Computed values

At the HSE06+D3 level, perovskite europium manganite shows a calculated energy gap of 1.64 eV.
At the G₀W₀@PBE level, alpha-magnesium hydride (r2SCAN-optimized structure) shows a calculated energy gap of 5.93 eV.
According to HSE06, Sn2Ta2O7 in Fd-3m has a calculated energy gap of 2.31 eV.
At the G₀W₀@r²SCAN, plus r²SCAN's shift by spin-orbit coupling level, marcasite-type osmium diphosphide (r2SCAN-optimized structure) shows a calculated energy gap of 1.14 eV. Experimentally, it has an optical gap of 1.2 eV (ceramic, 298 K, approximate, sintered sample, diffuse reflectance).